Calculated properties

- P on the Al site at the coincidence interface between NiAl(110) and Si-terminated 3C-SiC(111), areal solute density 1/1.16 nm⁻², commensurate 10:14 surface cells, θ = 10.9°, ε(SiC) = 1.4%, -0.6%: r²SCAN (remark: not checked against measurements; an idealized interface, with no sites tried inside the SiC) substitutional-solute segregation energy to the NiAl fracture surface from bulk NiAl (negative for favorable segregation) -1.12 eV
- chlorine on Al sites in the NiAl(110) / Ta-terminated WC-type TaN(0001) coincidence interface, areal solute density 1/1.51 nm⁻², commensurate 13:20 surface cells, θ = 16.1°, ε(TaN) = 1.5%, -0.6%: r²SCAN (remark: not checked against measurements; an idealized interface, with no sites tried inside the TaN; the host has moments that may be an artifact; the conductor would break within itself first) E_seg^surf for solute left on TaN after separation (reference: substitutional site in bulk NiAl, negative if bound) -5.46 eV